{"formula": "splitting of surface-bound N2H4 into 2 surface-bound NH2 fragments on molybdenum(110) with a pre-existing bromine coverage of 3.6 atoms per nm²", "case": "A = 1.12 nm²", "xc": "r²SCAN+rVV10//rev-vdW-DF2", "remark": "the same calculation in rev-vdW-DF2 missed its lab check on clean surfaces' barriers; any barrier to entering the layer is left out", "energy of the transition state relative to the gas-phase reactant [eV]": -1.48}
{"formula": "SiHCl3(a) → SiHCl2(a) + Cl(a) on the Si-terminated (10-12) face of TaSi2", "xc": "RPBE//rev-vdW-DF2", "remark": "a lower path, on which other bonds change too, may exist", "energy of the transition state relative to the gas-phase reactant [eV]": 0.86}
{"formula": "surface reaction TiI4(ad) → TiI3(ad) + I(ad) on the Si termination of C54-TiSi2(111) in the presence of 10.3 preadsorbed Cl atoms per nm²", "case": "surface cell area 1.36 nm²", "xc": "rev-vdW-DF2", "remark": "this method missed its lab check on clean surfaces' barriers; the layer has a lower arrangement that the search missed; the surface itself rearranges; counts from the reactant's rearranged layer; the top may be too high, as its layer is in a higher form than the reactant's; may include a further rebuilding of the surface", "energy of the transition state relative to the gas-phase reactant [eV]": 0.83}
{"formula": "the reaction Ru(EtCp)2* → Ru(EtCp)* + (EtCp)* on Ru(10-11)", "xc": "RPBE//rev-vdW-DF2", "remark": "the saddle is mainly another motion than the bond's breaking", "energy of the transition state relative to the gas-phase reactant [eV]": 2.00}
{"formula": "the reaction Rh(cod)(Cp)* → Rh(cyclo[CH2CH2CHCHCH2CHCHCH])(Cp)* + H* on Rh(111) precovered with 7.6 O per nm²", "case": "1.57 nm² cell, cod: 1,5-cyclooctadiene", "xc": "optB88-vdW//rev-vdW-DF2", "remark": "the same calculation in rev-vdW-DF2 missed its lab check on clean surfaces' barriers; the layer rearranges into a higher form than its reference, and a lower one may exist; the search may have missed a lower arrangement of the layer; any barrier to entering the layer is left out", "energy of the transition state relative to the gas-phase reactant [eV]": -0.71}
{"formula": "splitting of surface-bound SiCl3OC(CH3)(CHC(CH3)(O)) into surface-bound acac and SiCl3 fragments on the NiSi2(111) slab terminated by silicon", "case": "acac: acetylacetonate", "xc": "RPBE//rev-vdW-DF2", "remark": "only an estimate, as no saddle converged", "energy of the transition state relative to the gas-phase reactant [eV]": 1.33}
{"formula": "cyclo[CH2CH2CH2CH2CHCH]* ⟶ cyclo[CH2CH2CH2CHCHCH]* + H* on Mo3Si(110) with Si termination", "xc": "RPBE//rev-vdW-DF2", "energy of the transition state relative to the gas-phase reactant [eV]": 1.15}
{"formula": "the reaction SiCl3OC(CH3)(CHC(CH3)(O))* → acac* + SiCl3* on Si-terminated IrSi(011) (axes b < a < c)", "case": "acac: acetylacetonate", "xc": "rev-vdW-DF2", "remark": "this method missed its lab check", "energy of the transition state relative to the gas-phase reactant [eV]": -0.43}